Crystal & Symmetry & System & Functional & Remark & Result \\
\hline
a regular Ge-Ge bond with added 2 F near the interface of GeO2 on Ge(001) & - & 1.1 Å into the Ge from interface 1 & HSE06 & one site in one model & net spin moment of the cell at charge +2 0.00 μ_B \\
ordered Hf$_{0.5}$Zr$_{0.5}$O$_{2}$ & Pc, #7 & Ta$_{Hf}$–H$_{i}$ center, polar orthorhombic phase, Hf and Zr in alternate (001) planes, charge -1, spin 1/2, about C1 symmetry, nucleus: Zr with 7 O at 2.03 to 2.27 Å, 3.42 Å from the atom with the most spin & HSE06 & not checked against measurements & ⁹¹Zr quadrupole coupling constant C$_{Q}$ 26.6 MHz; η$_{Q}$ 0.71 \\
bare AlN(10$\bar{1}$0) surface & - & ordered monolayer of the carboxylic acid C7HF5O2 (R-COOH → RCOO* + H*, R = pentafluorophenyl, H* on a surface anion), grafting density 4.32 molecules/nm², 2 per simulation cell & rev-vdW-DF2 & not checked against measurements & energy change per molecule on reaction of the gas with the uncoated surface (negative if energy is released) -4.39 eV; ΔE$_{rxn}$ per unit area (vs uncoated surface + gas, negative if exothermic) -19.0 eV/nm² \\
bare (110) surface of In$_{0.5}$Ga$_{0.5}$As & - & etch step CHF3(g) → CHF2 (on 1 As) + F (on 1 Ga) (CHF3 breaking its C-F bond), 1.46 nm² surface cell & HSE06-D3(BJ)//r2SCAN+rVV10 & not checked against measurements; the alloy is an ordered stand-in & E$_{ads}$ of the reactant (negative if bound) -0.28 eV; relative energy of the product (separated reactants = 0) -0.59 eV \\
amorphous Ga2O3 & - & metal with a share of the trapped electrons at an O vacancy holding one H (charge -1; with two electrons trapped on metals) & LAK ΔSCF on r2SCAN geometries & not checked against measurements; a learned potential made the glass; without the cell's charged background, about 0.2 eV higher per unit of positive charge; some sites aren't minima in HSE06; some sites include a lasting rearrangement of the glass & ΔE$_{B}$(Ga 2p) relative to the Ga average in the defect-free film (mean of 52 sites where the atom is Ga) -0.52 eV; lowest shift in Ga 2p core-electron binding energy (ΔCEBE) among 52 gallium sites, measured from the gallium mean in the defect-free film -1.35 eV; Ga 2p core-level shift (CLS) from the mean Ga 2p BE of the defect-free film, maximum across the 52 sites that are Ga -0.02 eV; average Ga 2p BE shift for the 3 sites with 2 O and 1 H nearest neighbors (vs. the Ga mean in the defect-free film) -0.31 eV; mean Ga 2p binding energy of the 37 sites bound to 3 O minus that of all Ga atoms in the defect-free film -0.50 eV; average Ga 2p BE shift for the 4 sites with 3 O and 1 H nearest neighbors (vs. the Ga mean in the defect-free film) -0.68 eV \\
Hf$_{0.5}$Zr$_{0.5}$O$_{2}$, tetragonal, S.G. P42/nmc, N on 3.12% of anion sites, compensating O vacancies on 1.56% of O sites & - & 0% biaxial strain relative to the polar phase's (111) plane, lowest-energy orientation for this phase, one Hf$_{16}$Zr$_{16}$O$_{61}$N$_{2}$ SQS cell & HSE06 on r2SCAN+rVV10 geometries & not checked against measurements & calculated bandgap energy (counting any defect levels) 5.18 eV \\
GaAs (F-43m) with Hf on 6.25% of the Ga sites (1.4×10²¹ cm⁻³) & - & periodic array of neutral dopants, at the undoped r2SCAN lattice, no spin-orbit coupling & LAK on r2SCAN geometries & not checked against measurements & proportion of the CBM wavefunction residing on Hf 0.4 %; CBM exchange splitting ΔE$_{ex}$ (minority − majority) 0.018 eV \\
S-doped SiGe (F-43m, 3.7×10²⁰ cm⁻³, 1.56% of Ge sites substituted) & - & ordered alloy, periodic dopants (q = 0, site sym. -43m), undoped r2SCAN cell, w/o SOC & TASK on r2SCAN geometries & not checked against measurements; another form is close in energy, and other methods may prefer it; its carriers are neither clearly free nor bound & calculated mean energy of the in-gap impurity band above the valence band maximum 0.93 eV; calculated offset from the valence band maximum to the bottom of the in-gap dopant band 0.57 eV; calculated energy above the VBM of the top of the impurity band in the bandgap 1.05 eV; in-gap impurity band (IB) occupancy 97 %; in-gap IB weight on S 15 %; weight of the in-gap impurity band on the neighbors of S 35 % \\